compound & system & method & remark & result \\
\hline
am-SiO$_2$ with a surface OH concentration of 4.1 per nm² & Cl atom (bonded to Hf; accepting an H bond from O; one of 4 alike) of intact adsorbed HfCl4, coverage 0.69 per nm² & r2SCAN ΔSCF on r2SCAN+rVV10 geometries & its lab check passed, but had no case like this; one small patch, and a learned potential made the glass; the surface is metastable, as it has a lower form & core-level Cl 2p3/2 binding energy (from the vacuum level of the adsorbate-free surface, calibrated to one measured line) 204.17 eV \\
clean Mo(110) surface & Cl atom (in Cl3MoO; bonded to Mo, and to 3 Mo of the surface) of the adsorbed product of the step MoOCl4 → MoOCl3* + Cl*, coverage 0.89 per nm² & PBEsol ΔSCF on r2SCAN+rVV10 geometries & its lab check passed, but had no case like this; the product may have lower forms & core-level Cl 2p3/2 binding energy (from the Fermi level, calibrated to one measured line) 199.58 eV \\
Si(100)-(2×1), with one Cl on each dimer atom & surface Cl atom (bonded to Si, and to Al of the adsorbate; 0.1 Å below the adsorbate-free surface's top heavy atom) beside intact adsorbed AlCl3, coverage 0.85 per nm² & r2SCAN ΔSCF on r2SCAN+rVV10 geometries & its lab check passed, but had no case like this & core-level Cl 2p3/2 binding energy (from the vacuum level of the adsorbate-free surface, calibrated to one measured line) 205.15 eV \\
Ru(0001) with one hcp-bound O atom per four top-layer Ru atoms (2×2 periodicity) & Cl atom (bonded to In) of intact adsorbed InCl3, coverage 0.99 per nm² & r2SCAN ΔSCF on r2SCAN+rVV10 geometries & its lab check passed, but had no case like this; partly dissociated, with a bond stretched by over 18%; at best metastable, as a reacted form is lower & core-level Cl 2p3/2 binding energy (from the Fermi level, calibrated to one measured line) 197.85 eV \\
clean Ir(111) surface & Cl atom (bonded to 3 Ir of the surface) of reacted SiMe2Cl2 (split into C2H6ClSi (on Ir) and Cl (on Ir)), coverage 0.98 per nm² & RPBE ΔSCF on r2SCAN+rVV10 geometries & its lab check passed, but had no case like this; other products may be lower & core-level Cl 2p3/2 binding energy (from the Fermi level, calibrated to one measured line) 198.86 eV \\
bare (-111) surface of monoclinic HfO$_2$ & Cl atom (bonded to Hf of the surface) of reacted Si2Cl6 (split into Cl4Si2 (on Hf and O) and 2 × Cl (on Hf)), coverage 0.76 per nm² & r2SCAN ΔSCF on r2SCAN+rVV10 geometries & its lab check passed, but had no case like this; other products may be lower & core-level Cl 2p3/2 binding energy (from the vacuum level of the adsorbate-free surface, calibrated to one measured line) 203.09 eV \\
clean α-Al$_2$O$_3$(0001) surface & Cl atom (bonded to Ti, and to Al of the surface; Cl-Ti 2.47 Å, Cl-surface Al 2.27 Å) of intact adsorbed TiCl4, coverage 0.73 per nm² & HSE06 ΔSCF on r2SCAN+rVV10 geometries & its lab check passed, but had no case like this; partly dissociated, with a bond stretched by over 18% & core-level Cl 2p3/2 binding energy (from the vacuum level of the adsorbate-free surface, calibrated to one measured line) 204.89 eV \\
clean Rh(111) surface & Cl atom (bonded to Nb, and to 2 Rh of the surface; one of 2 alike) of intact adsorbed NbCl5, coverage 1.01 per nm² & PBEsol ΔSCF on r2SCAN+rVV10 geometries & its lab check passed, but had no case like this; at best metastable, as a reacted form is lower & core-level Cl 2p3/2 binding energy (from the Fermi level, calibrated to one measured line) 198.71 eV \\
clean Cu(111) surface & Cl atom (in Cl2Mo; bonded to Mo, and to Cu of the surface; one of 2 alike) of the adsorbed product of the step MoCl3* → MoCl2* + Cl* (earlier: MoCl5 dissociates at its bond to Cl, then the fragment gives Cl to the face), coverage 1.14 per nm² & PBEsol ΔSCF on r2SCAN+rVV10 geometries & its lab check passed, but had no case like this; the product may have lower forms & core-level Cl 2p3/2 binding energy (from the Fermi level, calibrated to one measured line) 198.41 eV \\